Calculated properties

LAK run on TaNbCN (P3m1, No. 156), +1.5% axial strain in the [0001] direction finished: electronic DOS in a window of about ±0.2 eV centered on the Fermi energy = 0.519 states/eV per atom, avg. Fermi velocity v_F = 4.045 10⁵ m/s